First-principles data

the reaction SiH3Cl* → SiH2Cl* + H* on Si/Ti-terminated Ti5Si3(0001) by optB88-vdW//rev-vdW-DF2 (remark: not checked against measurements; the program warned about an electronic state) → ΔE$_{rxn}$ (species adsorbed separately) -1.05 eV
GaN(0001) with 0.75 ML F (relative to top-layer Ga), ligand transfer F* + SiCl4 → Cl* + SiFCl3, which hands Cl to a top Ga atom (originally bonded to 3 N and 3 F), surface unit cell of 1.40 nm² by rev-vdW-DF2//r2SCAN+rVV10 (remark: not checked against measurements; other bonds change too; the polar slab has an unscreened field) → reaction energy from the separated reactants to the separated products -0.76 eV, reaction energy from the separated reactants to the adsorbed products, before desorption -1.41 eV, desorption energy of the product molecule 0.66 eV